compound  symmetry  case  functional  mean density of states in a window of roughly ±0.2 eV centred on E_F [states/eV per atom]
ScTe3  Cmcm  sheet, 1 layer  DFT-r2SCAN  0.217
SiC (carborundum)  Cm  (010) surface plane, 7.4 Å film  DFT-r2SCAN  0.348